Calculated properties

Formula; Case; Method; Remark; Most stable charge state over the full Ge bandgap [e]
O-decorated regular Ge-Ge bond near the GeO2/Ge(001) interface; 1.1 Å into the Ge from interface 1; TASK; "one site in one model; shallow levels aren't counted"; 0.00